Calculated properties

crystal  case  functional  remark  result
a free-standing (100) film of 8 cation layers cut from anatase (I41/amd) TiO2  2×1 cell, with 4 × (O replaced by NH) on each face per 72 Å² cell  one-shot HSE06 on r2SCAN+rVV10 orbitals and geometries  this method missed its lab check; sensitive to the arrangement of H; the k-mesh can miss a band edge  ionisation energy (from the bulk band edge, mean of both faces) 7.34 eV
unsupported (101) nanosheet comprising 5 cationic layers of t-HfO<sub>2</sub> (P42/nmc)  indexed on a 3.6 × 3.6 × 5.2 Å cell, with 6 H2O taken up on each face per 45 Å² cell  one-shot HSE06 on r2SCAN+rVV10 orbitals and geometries  not checked against measurements; some molecules are loosely bound and turn easily; sensitive to the arrangement of H; the k-mesh can miss a band edge  ionisation energy (mean of both faces) 6.44 eV; electron affinity (mean of both faces) 0.82 eV; calculated band gap (counting any surface states) 5.61 eV
a free-standing (101) film of 3 cation layers cut from monoclinic (P21/c) Hf0.5Zr0.5O2  Hf and Zr in alternate planes, bare  r2SCAN+rVV10  not checked against measurements; the film left that phase as it relaxed, and what it became depends on the search; the k-mesh can miss a band edge  ionisation energy (face with the higher vacuum level) 8.14 eV; ionisation energy (face with the lower vacuum level) 8.08 eV; electron affinity (face with the higher vacuum level) 3.67 eV; electron affinity (face with the lower vacuum level) 3.61 eV; calculated band gap (counting any surface states) 4.47 eV
isolated slab with 6 metal-atom layers built from bulk antipolar Pbca ZrO<sub>2</sub> in the (100) orientation  indexed on a 10.1 × 5.3 × 5.1 Å cell, with 2 HF taken up on each face per 27 Å² cell  HSE06 on r2SCAN+rVV10 geometries  not checked against measurements; sensitive to the arrangement of H; the k-mesh can miss a band edge  ionisation energy (mean of both faces) 8.89 eV; electron affinity (mean of both faces) 3.28 eV; calculated band gap (counting any surface states) 5.62 eV
unsupported (11-20) slab of corundum-type α-Al<sub>2</sub>O<sub>3</sub> (space group R-3c) containing 2 cation layers  indexed on a 4.8 × 4.8 × 13.0 Å cell, bare  one-shot HSE06 on r2SCAN+rVV10 orbitals and geometries  not checked against measurements; it may have no barrier to the lower form; only metastable; the k-mesh can miss a band edge  ionisation energy (mean of both faces) 7.83 eV; electron affinity (mean of both faces) 3.18 eV; calculated band gap (counting any surface states) 4.65 eV
isolated MgO(210) slab of 19 cation planes built from the B1 (Fm-3m) phase  bare  r2SCAN+rVV10  the same calculation in HSE06 missed its lab check; the k-mesh can miss a band edge  ionisation energy (from the bulk band edge, mean of both faces) 5.64 eV